Simulation summary

When a ligand-exchange intermediate for RuOF4(g) + AlCl3(g) → RuOClF3(g) + AlCl2F(g) (singlet, with both the old and the new bonds) is calculated with ωB97X-D3(BJ), the entropy with respect to the infinitely separated reactants (298 K, 1 bar) is -161.4 J/(mol K) and the Hirshfeld charge of the first reactant fragment is 0.00 e. We ran ωB97X-D3(BJ) on the encounter complex of MoCl5 and HN(CH3)2 in the gas-phase protolysis yielding Mo(N(CH3)2)Cl4 and HCl (doublet) and found that its entropy with respect to the infinitely separated reactants (298 K, 1 bar) is -179.4 J/(mol K), its Hirshfeld charge of the first reactant fragment is -0.20 e and its integrated spin density on the atoms of reactant 1 is 0.99. We ran ωB97X-D3(BJ) on the reactant-complex minimum on the gas-phase potential energy surface for the oxidative addition RhCl(PF3)2 + HCl → RhHCl2(PF3)2 (singlet) and found that its entropy with respect to the infinitely separated reactants (298 K, 1 bar) is -143.3 J/(mol K) and its Hirshfeld charge of the first reactant fragment is -0.14 e. We ran ωB97X-D3(BJ) on an intermediate of the gas-phase ligand exchange NbBr5 + AlH3 → NbHBr4 + AlH2Br (singlet, with both the old and the new bonds) and found that its entropy with respect to the infinitely separated reactants (298 K, 1 bar) is -147.7 J/(mol K), its length of the extra niobium-aluminum bond connecting the two reaction partners is 3.11 Å, its Mayer bond index of the additional Nb–Al bond joining the two reactants is 0.24 and its Hirshfeld charge of the first reactant fragment is 0.11 e. We ran ωB97X-D3(BJ) on the post-reaction complex of the abstraction MoI4 + SiH3 → MoI3 + SiH3I in the gas phase (quartet) and found that its entropy with respect to the infinitely separated reactants (298 K, 1 bar) is -130.2 J/(mol K), its Hirshfeld charge of the first reactant fragment is -0.14 e and its integrated spin density on the atoms of reactant 1 is 2.97. When the complex formed by HfCl4 and SiH3N(CH3)2 in the gas phase before they exchange ligands to produce Hf(N(CH3)2)Cl3 and SiH3Cl (singlet) is calculated with ωB97X-D3(BJ), the entropy with respect to the infinitely separated reactants (298 K, 1 bar) is -179.9 J/(mol K) and the Hirshfeld charge of the first reactant fragment is -0.18 e. When the reactant complex of the gas-phase reaction WCl5 + Si(OH)(NH2)3 → W(OSi(NH2)3)Cl4 + HCl (doublet; second reactant: a molecular model of a silanol on nitride; surface modeled: silicon nitride) is calculated with ωB97X-D3(BJ), the entropy with respect to the infinitely separated reactants (298 K, 1 bar) is -187.3 J/(mol K), the length of the extra tungsten-nitrogen bond connecting the two reaction partners is 2.25 Å, the Mayer bond index of the additional W–N bond joining the two reactants is 0.52, the Hirshfeld charge of the first reactant fragment is -0.20 e and the integrated spin density on the atoms of reactant 1 is 0.98. We ran ωB97X-D3(BJ) on the reactant complex of the gas-phase abstraction Ni(dmap)2 + H → Ni(CH3N(CH3)CHCH(CH3)O)(dmap) + H2 (doublet; dmap: 1-dimethylamino-2-propoxide) and found that its entropy with respect to the infinitely separated reactants (298 K, 1 bar) is -88.0 J/(mol K), its length of the extra nickel-hydrogen bond connecting the two reaction partners is 1.44 Å, its Mayer bond index of the additional Ni–H bond joining the two reactants is 0.92, its Hirshfeld charge of the first reactant fragment is 0.03 e and its integrated spin density on the atoms of reactant 1 is 0.98. We ran ωB97X-D3(BJ) on the reactant complex of the gas-phase abstraction Ir(MeCp)(cod) + CH3 → Ir(cyclo[C(CH2)CHCHCHCH])(cod) + CH4 (doublet; cod: 1,5-cyclooctadiene) and found that its entropy with respect to the infinitely separated reactants (298 K, 1 bar) is -109.1 J/(mol K), its Hirshfeld charge of the first reactant fragment is 0.00 e and its integrated spin density on the atoms of reactant 1 is 0.03. We ran ωB97X-D3(BJ) on the product complex of the gas-phase silylation Ru(EtCp)2 + SiH4 → Ru(EtCp)(SiH3) + EtCpH (singlet; EtCpH: 1-ethylcyclopentadiene) and found that its entropy with respect to the infinitely separated reactants (298 K, 1 bar) is -155.8 J/(mol K), its length of the extra carbon-silicon bond connecting the two reaction partners is 2.96 Å, its Mayer bond index of the additional C–Si bond joining the two reactants is 0.12 and its Hirshfeld charge of the first reactant fragment is 0.16 e. When the reactant complex of the gas-phase abstraction Ru(PhEt)(chd) + OH → Ru(cyclo[CH2CHCHCHCHCH])(PhEt) + H2O (doublet; PhEt: ethylbenzene, chd: 1,3-cyclohexadiene) is calculated with ωB97X-D3(BJ), the entropy with respect to the infinitely separated reactants (298 K, 1 bar) is -143.9 J/(mol K), the length of the extra ruthenium-oxygen bond connecting the two reaction partners is 1.95 Å, the Mayer bond index of the additional Ru–O bond joining the two reactants is 0.86, the Hirshfeld charge of the first reactant fragment is 0.32 e and the integrated spin density on the atoms of reactant 1 is 0.85. When the entrance-channel complex of the gas-phase MoO2Cl2 + CH3 → MoO2Cl + CH3Cl abstraction (doublet) is calculated with ωB97X-D3(BJ), the entropy with respect to the infinitely separated reactants (298 K, 1 bar) is -118.2 J/(mol K), the length of the extra molybdenum-carbon bond connecting the two reaction partners is 3.03 Å, the Mayer bond index of the additional Mo–C bond joining the two reactants is 0.21, the Hirshfeld charge of the first reactant fragment is -0.06 e and the integrated spin density on the atoms of reactant 1 is 0.13.